HgCd2MgSe4 in No. 121, Ag at the Mg position (Ag(Mg)), 1-in-4 replacement / DFT (PBEsol) / computed widest DOS gap near the Fermi level EF 0.312 eV / computed energy separation between the highest filled and lowest empty states 0.000 eV
GaCuCl2I2 in No. 1 / HSE06 hybrid DFT / computed widest DOS gap near the Fermi level EF 3.556 eV / computed energy separation between the highest filled and lowest empty states 3.556 eV
Al4Ga4ON7 in No. 8, close dopant pair / SCAN+rVV10 / computed widest DOS gap near the Fermi level EF 2.189 eV / computed energy separation between the highest filled and lowest empty states 0.000 eV
Cs5Nb2S4Cl9 in Immm, V substituting for Nb, 1 in 4 / DFT (PBEsol) / computed widest DOS gap near the Fermi level EF 1.297 eV / computed energy separation between the highest filled and lowest empty states 1.297 eV
rock salt gallium nitride, Zr at the Ga position (Zr(Ga)), 1-in-27 replacement / HSE06 hybrid DFT / computed widest DOS gap near the Fermi level EF 1.977 eV / computed energy separation between the highest filled and lowest empty states 0.000 eV; vs expt.: undoped GaN (P63mc): band gap = 3.5 eV (bulk)
ZrMg2O4 in No. 141, Na at the Mg position (Na(Mg)), 1-in-8 replacement / DD-r²SCANH / computed widest DOS gap near the Fermi level EF 5.649 eV / computed energy separation between the highest filled and lowest empty states 0.000 eV / net μ_spin per cell 1 μ_B / largest on-site spin moment 0.265 μ_B
InAg2BSe4 in No. 82, Tl at the In position (Tl(In)), 1-in-4 replacement / HSE06 hybrid DFT / computed widest DOS gap near the Fermi level EF 1.301 eV / computed energy separation between the highest filled and lowest empty states 1.301 eV
Ga4In3Sb7 in No. 1 / HSE06 hybrid DFT / computed widest DOS gap near the Fermi level EF 0.426 eV / computed energy separation between the highest filled and lowest empty states 0.426 eV
InAgSe2O8 in No. 12, neutral interstitial Se (Se(i)), cell size N_atoms = 36 / PBE0 / computed widest DOS gap near the Fermi level EF 3.433 eV / computed energy separation between the highest filled and lowest empty states 3.433 eV
CaHSBr in No. 186, Cl at the Br position (Cl(Br)), 1-in-18 replacement / HSE06 hybrid DFT / computed widest DOS gap near the Fermi level EF 5.358 eV / computed energy separation between the highest filled and lowest empty states 5.358 eV
Zn2SrF6 in No. 12, neutral Zn-site vacancy (V(Zn)), cell size N_atoms = 36 / RS-DDH / computed widest DOS gap near the Fermi level EF 6.347 eV / computed energy separation between the highest filled and lowest empty states 0.000 eV / largest on-site spin moment 0.283 μ_B
magnesium orthovanadate in No. 64 / rSCAN / computed widest DOS gap near the Fermi level EF 3.686 eV / computed energy separation between the highest filled and lowest empty states 3.686 eV; vs expt.: optical gap = 3.85 eV (fundamental absorption boundary, optical absorption)